Within r2SCAN with spin–orbit coupling, p-type carriers in CuIn₄SbS₈ (R3m) (remark: The undoped crystal's own electrons and holes change the coefficient by 10 μV/K or more up to 10²⁰ per cm³ at 300 K, up to 10²⁰ at 600 K and up to 10²¹ at 900 K, and the second set's often at heavier doping and lower temperature too. Those values, of which some even have their sign reversed, hang on the gap, and on giving electrons and holes the same relaxation time. r2SCAN usually makes a gap too narrow. HSE06 gives these bands a gap of 0.36 eV) is found to have a S at carrier concentration 1e+18 cm⁻³ and T = 600 K of -38 uV/K, a S at carrier concentration 1e+19 cm⁻³ and T = 600 K of -24 uV/K, a S at carrier concentration 1e+20 cm⁻³ and T = 600 K of 113 uV/K and a S at carrier concentration 1e+21 cm⁻³ and T = 600 K of 103 uV/K. ordered InSb₀.₅As₀.₅ (P4̄m2) (calculated at 600 K) was studied in r2SCAN+rVV10, where its frequency below which phonons contribute 50% of κ_L equals 30 cm-1 and its frequency below which phonons contribute 90% of κ_L equals 78 cm-1.